DFT results

Task: estimate the HSE06 result for the (11$\bar{2}$0) surface plane of ScCuSe$_2$ [P3m1] (film thickness 7.8 Å).
Answer: electron affinity 3.41 eV

Q: What does optB88-vdW give for CsCl-type CoSi [Pm$\bar{3}$m]?
A: The density of states within about 0.4 eV of the Fermi level is 0.692 states/eV per atom, the spin polarisation near the Fermi level is -35.61 % and the largest spin moment on one atom is 0.477 μB.

Task: estimate the GGA-PBEsol result for a neutral Bi vacancy in Mg2RhBiO6 [R3] (40-atom cell).
Answer: density of states within about 0.4 eV of the Fermi level 0.484 states/eV per atom

Task: estimate the HSE06 result for a slab model of the (010) surface of MgTe (thickness ≈ 14 Å, S substituted for the outermost Te).
Answer: ionization potential 5.88 eV